Calculated properties

compound, system, method, remark, ⁷¹Ga QCC (C_Q) [MHz]
a-InGaZnO4 obtained at a quenching rate of 3 K ps⁻¹, "Ga atom (bonded to 4 O; 3.80 Å from the defect) at an O vacancy holding one H (charge +1; as H on metal; the missing O was bonded to 3 In; nearest metals In at 2.1 Å, In at 2.1 Å, In at 2.2 Å, Zn at 2.9 Å and Ga at 3.4 Å)", LAK on r2SCAN geometries, such values missed their lab check; a learned potential made the glass, -19.7